DFT results

formula, system, method, remark, vertical level for charge 0 → -1 above the VBM of monolayer MoS2 [eV], lattice relaxation energy following the vertical 0 → -1 transition [eV], vertical level for charge -1 → 0 above the VBM of monolayer MoS2 [eV], lattice relaxation energy following the vertical -1 → 0 transition [eV], ΔQ = (Σ mi ΔR_i²)^½ between charge states 0 and -1 [amu^½ Å]
vacancy on a Mo site near the interface of amorphous SiO2 on monolayer MoS2, "3.1 Å from interface 2 on the monolayer MoS2 side, 6-fold S-coordinated site", HSE06+D3(BJ), one site in one model; includes a wider rearrangement of the stack; the carrier is trapped on other atoms nearby; not converged with the cell's size; this method missed its lab check; includes rebonding, 1.38, 0.56, 0.38, 0.44, 10.7